compound & symmetry & case & theory & calculated widest gap in the density of states around EF [eV] & calculated HOMO-LUMO energy gap ΔEHL [eV] & net μ_spin per cell [μ_B] & maximum atom-resolved spin moment [μ_B] \\
\hline
ordered Mg1.5Cd0.5SnO3 & Pm & neutral oxygen monovacancy (site 4 of 6), 24-atom cell & HSE06+D3 & 1.235 & 0.571 & 0.000 & 0.000 \\